First-principles data

- amorphous Al2O3 with 7.2 F per nm², surface Al atom (bonded to F and 3 O; 1.6 Å below the adsorbate-free surface's top heavy atom) beside intact adsorbed AlCl3, coverage 0.90 per nm²: r2SCAN+rVV10 (remark: one small patch, and a learned potential made the glass; the surface is metastable, as it has a lower form; a bond of the surface opens) bond length Al-F 1.65 Å, shortest bond length Al-O 1.76 Å, longest bond length Al-O 1.86 Å